At the r²SCAN level, Zn-site Sc in zinc-blende ZnS (space group No. 216) (1 in 27) (remark: doubtful: the moment doesn't fit the electron count, so bands are partly filled on this k-mesh) shows a net spin magnetization integrated over the cell of 0.750 μB and a largest local spin magnetic moment μ_spin of 0.443 μB.

At the GGA-PBEsol level, a neutral missing In atom (site 1 of 2) in BaIn2Te4 (space group No. 125) (28-atom cell) (remark: doubtful: the moment doesn't fit the electron count, so bands are partly filled on this k-mesh) shows a net spin magnetization integrated over the cell of 0.534 μB and a largest local spin magnetic moment μ_spin of 0.085 μB.

At the HSE level, Re-site Al in K4Re2OCl10 (space group No. 69) (1 in 4) (remark: not the ground state) shows a net spin magnetization integrated over the cell of 2 μB and a largest local spin magnetic moment μ_spin of 2.131 μB.

According to HSE, Mg-site Ti in B8 MgTe (1 in 36) has a net spin magnetization integrated over the cell of 2 μB and a largest local spin magnetic moment μ_spin of 1.538 μB.